Calculated properties

AlN (P63mc) at a doping level of 1.3×10²¹ cm⁻³ (2.78% substitution of Al by C), dopants neutral and periodically arranged, cell fixed at undoped r2SCAN, Wyckoff site symmetry m, no SOC | TASK on r²SCAN geometries (remark: not checked against measurements) | calculated C p in-gap level position (minority spin, mean) relative to the valence band maximum 5.44 eV | calculated E − EV at the bottom of the minority-spin C p gap level 5.33 eV | calculated maximum energy of the minority-spin C p-derived gap states above the VBM 5.50 eV | fractional occupation of the minority-spin C p level within the gap 0.0 % | C weight of the minority-spin C p gap level 49 %